Calculated properties

According to MEAM (force field), L12 PtNi3 (Pm-3m) (+1% biaxial strain in the (001) plane) has a minimum optical phonon frequency ω_min at the Γ point (imaginary modes negative) of 155.7 cm⁻¹.

At the DFT (PBEsol) level, Na₂RaSiS₄ (#121) shows a calculated minimum vertical band gap of 2.913 eV.

According to DFT (PBEsol), MgHf₃N₄ (#221) (remark: without LO-TO splitting) has a maximum zone-center phonon frequency (no LO-TO splitting) of 543 cm⁻¹.

According to GW (G₀W₀@HSE06), β-oxalic acid (C₂H₂O₄) (at 3 GPa) has a calculated minimum vertical band gap of 7.300 eV.